Q: What does RPBE give for NaLaSn$_{2}$O$_{6}$ (Fm$\bar{3}$m) (at 10 GPa)?
A: The calculated band gap is 2.2 eV.

Q: What does HSE06 give for Sr2RuNbO6 (I4/m) (+1.5% biaxial strain in the (001) plane, other dimensions held)?
A: The calculated band gap is 0.0 eV.

Q: What does PBEsol give for Ga$_{3}$AlPAs$_{3}$ (Cm) (+1.6% biaxial strain in the (010) plane)?
A: The calculated band gap is 0.7 eV.

Q: What does PBEsol+D3(BJ) give for an isolated sheet of CaSn$_{3}$O$_{4}$ (+3% biaxial strain in its plane)?
A: The calculated band gap is 2.4 eV.

Task: estimate the HSE06@PBE result for Al$_{4}$P$_{3}$As (I$\bar{4}$2m).
Answer: calculated band gap 2.1 eV

Task: estimate the r2SCAN result for AlTaO$_{4}$ (Cmmm).
Answer: calculated band gap 2.3 eV

Q: What does HSE06@PBE give for thenardite (Na2SO4) (Fddd)?
A: The calculated band gap is 7.2 eV.

Task: estimate the HSE06 result for W2SeTe3 (P-3m1).
Answer: calculated band gap 0.8 eV

Q: What does PBEsol give for Si4GeC3 (P-43m) (+1% uniaxial strain along [111])?
A: The calculated band gap is 0.0 eV.

Q: What does PBEsol+D3(BJ) give for Ga$_{4}$Te$_{2}$SeS (P3m1) (-2.4% biaxial strain in the (0001) plane)?
A: The calculated band gap is 0.3 eV.

Q: What does r²SCAN0 give for BiCl (C2/m)?
A: The calculated band gap is 1.8 eV.

Q: What does LDA give for NiPtCuAl (F$\bar{4}$3m)?
A: The calculated band gap is 0.0 eV.